First-principles data

According to r2SCAN+SOC, Ge2ScY [Pmc21] (remark: doubtful: it includes the strain energy of another functional's geometry) has a formation energy from the elements of -0.92 eV per atom.

According to DFT-r2SCAN, AlBaGa3 [I4mm] has a formation energy from the elements of -0.46 eV per atom.

At the DFT (LDA) level, Sc5GeSe5 [C2/m] (remark: doubtful: it includes the strain energy of another functional's geometry) shows a formation energy from the elements of -1.66 eV per atom.

At the rSCAN level, YLuF6 [Fm-3m] shows a formation energy from the elements of -4.37 eV per atom.

At the r2SCAN+D3(BJ) level, Al2BP3 [Imm2] shows a formation energy from the elements of -0.48 eV per atom.

According to rev-vdW-DF2, Ag4Ti [I4/m] (remark: doubtful: it includes the strain energy of another functional's geometry) has a formation energy from the elements of 0.02 eV per atom.

At the DFT-HSE06 level, GaMg2Ru [P63/mmc] (remark: doubtful: it includes the strain energy of another functional's geometry) shows a formation energy from the elements of -0.24 eV per atom.

According to DFT-PBEsol, NTiZr [C2/m] has a formation energy from the elements of -1.35 eV per atom.

According to DFT-HSE06, Mg2Fe3P [R-3m] (remark: not the ground state; doubtful: it includes the strain energy of another functional's geometry) has a formation energy from the elements of -0.02 eV per atom.

According to DFT-PBEsol, LiAgSO4 [I-4] has a formation energy from the elements of -1.45 eV per atom.

According to DFT-r2SCAN, CoRh [I41/amd] (remark: doubtful) has a formation energy from the elements of 0.01 eV per atom.

According to PBEsol+D3(BJ), AsO2 [Pnma] (remark: doubtful: it includes the strain energy of another functional's geometry) has a formation energy from the elements of -1.12 eV per atom. Experiment gives As2O4 (phase not stated) a formation enthalpy of -176 kcal/mol, or -1.27 eV/atom (298 K).

According to DFT-r2SCAN, CGaV2 [R3m] (remark: doubtful: it includes the strain energy of another functional's geometry) has a formation energy from the elements of -0.60 eV per atom.

At the DFT-r2SCAN level, Lu2O8V3 [C2/m] shows a formation energy from the elements of -3.17 eV per atom.

At the vdW-DF2 level, As2BaO8V [C2/m] (remark: doubtful: it includes the strain energy of another functional's geometry) shows a formation energy from the elements of -2.04 eV per atom.

According to DFT-HSE06, AgHgLa4MgSn [Pmmm] has a formation energy from the elements of -0.47 eV per atom.

According to MACE-MPA-0 (machine-learned potential), AuFe2Zr3 [P4/mmm] has a formation energy from the elements of -0.29 eV per atom.

At the rev-vdW-DF2 level, O8Re2V [P-3m1] (remark: doubtful) shows a formation energy from the elements of -1.79 eV per atom.

At the DFT-PBEsol level, ZrPtZn [P-62m] shows a formation energy from the elements of -0.83 eV per atom.

At the PBEsol+D3(BJ) level, BiCs4Na4Sb3Tl4 [R3m] (remark: doubtful: it includes the strain energy of another functional's geometry) shows a formation energy from the elements of -0.32 eV per atom.

At the r2SCAN+D3(BJ) level, Al4In2SeTe5 [Cm] shows a formation energy from the elements of -0.48 eV per atom.

According to DFT (LDA), BaGa4O7 [Pmn21] (remark: doubtful: it includes the strain energy of another functional's geometry) has a formation energy from the elements of -2.39 eV per atom.

According to r2SCAN+D3(BJ)-ATM+SOC, Te2Ti [P63mc] has a formation energy from the elements of -0.82 eV per atom. In experiments on Te2Ti (P-3m1), the formation enthalpy is -50.9 kcal/mol.

At the DFT-r2SCAN level, SrCuPtGe2 [I-4m2] shows a formation energy from the elements of -0.60 eV per atom.